According to G₀W₀@r2SCAN (with r2SCAN's spin-orbit coupling added), Ag2CdSiTe2S2 (C2) has a smallest vertical gap minus band gap by single-shot GW including spin-orbit effects of 0.02 eV.